| compound | space group | system | theory | remark | workfunction [eV] | lab value |
|---|---|---|---|---|---|---|
| Cu | Fm-3m | (465) surface, unreconstructed, vicinal to (111) | DFT (PBEsol) | not checked against measurements | 4.74 | Cu (Fm-3m): work function = 4.7 eV (approximate value, photoelectric) |
| monoclinic CuAl (111) surface | C2/m, monoclinic | outer planes as cut: AlCu/Cu/Al2/Cu2 at depths of 0.0/0.3/1.1/1.4 Å, axes: 12.1 × 4.1 × 6.9 Å | rev-vdW-DF2 | not checked against measurements | 4.61 | - |